DFT results

We ran DFT (r2SCAN) on the (021) surface of LaSnH (#63) and found that its work function is 4.1 eV. We ran r2SCAN+rVV10 on Sr2AlNbO6 (#225) and found that its shear modulus is 120 GPa and its Young's modulus is 297 GPa. We ran DFT (r2SCAN) on ScCu2Al (#225) and found that its mean energy of a set of vacancies is 0.80 eV. When NaInO (#12) is calculated with hybrid DFT (HSE06), the calculated band gap is 0.0 eV. We ran DFT (r2SCAN) on La5Pb3C (#193) and found that its density is 7.86 g/cm³, its energy above competing phases is 37 meV/atom, its cohesive energy is 4.67 eV/atom and its states at Fermi level is 0.74 per eV per atom. When CsDyW2O8 (#13) is calculated with r2SCAN+rVV10, the energy of formation is -2.8 eV/atom. We ran DFT (r2SCAN) on Ti3Pd4Zn4 (Immm) and found that its largest atomic moment is 0.43 μB, its magnetisation is 0.00 T, its size of the spin polarisation at Fermi level is 0.00 % and its lead of parallel spins over the best other order is -7 meV per magnetic atom. When Mg2ZnO3 (P-3m1) is calculated with r2SCANh, the net moment is 0.0 μB/atom. When the (0001) surface of corundum-type In2O3 (on: cation) is calculated with DFT (r2SCAN), the adsorption energy of H2O on a metal or metalloid ion is -0.99 eV, the adsorption energy of NH3 on a metal or metalloid ion is -1.22 eV and the adsorption energy of H2O on a metal or metalloid ion less that of NH3 is 0.24 eV. We ran DFT (r2SCAN) on Ca2RuZn3 (R-3m) and found that its bulk modulus is 77 GPa. We ran r2SCAN+rVV10 on SrRh3Ge2 (P6/mmm) and found that its net moment is 0.0 μB/atom. We ran r2SCAN+rVV10 on NH4GaF4 (#140) and found that its energy of formation is -1.8 eV/atom. When Ni2VTe3 (#11) is calculated with r2SCAN+rVV10, the density is 6.92 g/cm³, the energy above competing phases is 2 meV/atom, the cohesive energy is 4.03 eV/atom and the states at Fermi level is 0.41 per eV per atom. When AcAu4Zn6 (#187) is calculated with DFT (r2SCAN), the volume is 18 Å³/atom. We ran DFT (r2SCAN) on a neutral O-site vacancy in InGa2AlO6 (#15) (O-rich conditions) and found that its defect formation energy is 4.4 eV. When a neutral N-site vacancy in MgZr3N (#63) is calculated with DFT (r2SCAN), the change of the net moment by a vacancy is 0.00 μB.